Task: estimate the AFQMC result for InBr (space group Fm-3m).
Answer: bulk modulus B0 18 GPa

Task: estimate the rVV10 result for Al4NiAg2Co (space group Pmmm, no. 47).
Answer: magnetization M 0.06 μB per atom

Task: estimate the PBEsol result for LaMn2 (space group Fd-3m) (remark: not the ground state).
Answer: theoretical density 8.271 g/cm³, mean NN distance 2.754 angstrom, length of lattice vector a 7.365 angstrom and mean nearest-neighbour (NN) distance of lanthanum for a coordination number of 16 3.087 angstrom

Task: estimate the PBEsol result for GaAlOs8 (space group P4/m, no. 83) ((1,1) superlattice).
Answer: V/N 13.9 Å³/atom

Task: estimate the SevenNet-0 (machine-learned potential) result for SnInCu6 (space group P-6m2, no. 187) ((1,1) superlattice).
Answer: bulk modulus B0 108 GPa

Task: estimate the r²SCAN result for MgCaCs2Sb2 (space group P-4m2, no. 115).
Answer: bulk modulus B0 19 GPa

Q: What does optB88-vdW give for AgAuIn4 (space group P-6m2) (1 + 1 superlattice)?
A: The V/N is 24.1 Å³/atom.

Task: estimate the LDA result for ZnRuMg (space group Amm2, no. 38).
Answer: calculated energy band gap 0.00 eV

Q: What does r²SCAN give for Pt2CoFe3 (space group P2/m, no. 10)?
A: The magnetization M is 1.92 μB per atom.

Task: estimate the HSE06 result for VNbC2 (space group Pmmn, no. 59) ((4,4) superlattice).
Answer: ΔHf -0.56 eV/atom

Q: What does r²SCAN give for Al3CuAg2W2 (space group P4mm, no. 99)?
A: The V/N is 15.1 Å³/atom.

Q: What does r²SCAN give for RhRuMoW (space group P4/mmm, no. 123) ((2,2) superlattice)?
A: The ΔHf is -0.04 eV/atom.

Q: What does TPSS give for PdAu (space group R-3m) (4 + 4 superlattice)?
A: The density of states within about 0.4 eV of the Fermi energy is 0.822 states/eV per atom.

Task: estimate the HSE06 result for Y3PAs2 (space group I4/mmm, no. 139).
Answer: density of states within about 0.4 eV of the Fermi energy 0.066 states/eV per atom

Task: estimate the HISS result for a sheet of BSe (bilayer, parallel stacking, Se over Se).
Answer: calculated smallest valence-to-conduction band gap at the same k-point 4.537 eV

Task: estimate the LDA result for Sn2Mg2Pb2Te3Se3 (space group Pc, no. 7) ((2,2) superlattice) (remark: doubtful: it includes the strain energy of another functional's geometry).
Answer: ΔHf -0.62 eV/atom